Simulation summary

Task: estimate the r²SCAN result for Ca2Ag5Al5 in #38.
Answer: interband contribution to ε2 at 3 eV 13 and interband contribution to ε2 at 5 eV 4.3

Task: estimate the r²SCAN result for HfGe2 in P6222.
Answer: interband contribution to ε2 at 3 eV 17 and interband contribution to ε2 at 5 eV 13

Task: estimate the r²SCAN result for Cu3Ag in C2/m.
Answer: interband contribution to ε2 at 0.5 eV 34, interband contribution to ε2 at 0.75 eV 7.7, interband contribution to ε2 at 1 eV 2.8, interband contribution to ε2 at 1.25 eV 1.4, interband contribution to ε2 at 1.5 eV 0.82 and interband contribution to ε2 at 2 eV 5.7

Q: What does r²SCAN give for Fe2GaAl in #139?
A: The interband contribution to ε2 at 3 eV is 13 and the interband contribution to ε2 at 5 eV is 10.